DFT results

At the r2SCAN meta-GGA level, Zr4Nb4Mo (I4/mmm) shows a calculated density of 7.749 g/cm^3, a ⟨dNN⟩ of 2.823 Å, an a-axis lattice constant of 10.32 Å, a c lattice constant of 3.351 Å and an avg. NN distance at the Zr site (14 neighbors) of 3.178 Å.